DFT results

We ran HISS on a missing Si atom near the SiO2/4H-SiC(1-100) interface (1.0 Å into the 4H-SiC from interface 1, at a site bonded to 3 C + 1 O) (remark: one site in one model; one charge is only metastable; includes a wider rearrangement of the stack; its rebonding leaves an atom further out short of a bond; not converged with the cell's size; the same calculation in HSE06 missed its lab check) and found that its ε(-2/-3) − E_VBM, 4H-SiC is 4.08 eV and its ε(-3/-4) − E_VBM, 4H-SiC is 3.85 eV.
We ran HISS on a C dangling bond (backed by three Si) with added OH near the interface of Al2O3 on 4H-SiC(0001) (1.0 Å into the 4H-SiC from interface 2, the C face, (000-1), of 4H-SiC against Al2O3) (remark: one site in one model; a metastable level in HSE06; a lower structure may be missing; includes a wider rearrangement of the stack; involves a charge that breaks a bond of the interface's own; its depth differs with its charge; the same calculation in HSE06 missed its lab check) and found that its ε(0/-1) − E_VBM, 4H-SiC is 2.42 eV.